Computed values

Within HSE06, ordered Zr1.5Ti1.5Sn (P-6m2, No. 187) is found to have an electronic density of states near the Fermi level (within about 0.2 eV) of 0.641 states/eV per atom.